aqueous cleavage of the Si-O bond of Si(C(CH3)3)(CH3)2-OSiH3 (a cluster model of a silylated oxide or low-k film) by HF with H3O⁺, explicit solvation by 3 extra waters, 1 molar etchant in preassociated form, direct channel, not via an adduct by LC-ωPBE-D3(BJ)/SMD//B3LYP-D4 (remark: this method missed its lab check; the change with temperature is unreliable) -> per-bond log10 TST rate (rate in s⁻¹) for 1 M preassociated etchant at T = 80 °C -4.7
aqueous cleavage of the Si-C bond of Si(OH)F2-CH2SiH3 (a cluster model of SiC or SiCO) by water (helped by NH3), microsolvated by 3 extra waters, 1 mol/L etchant, associative route by ωB97M-V/C-PCM//B3LYP-D4 (remark: this method missed its lab check; the change with temperature is unreliable) -> common logarithm of the transition-state theory (TST) rate per bond per second in 1 molar etchant at 80 °C -8.4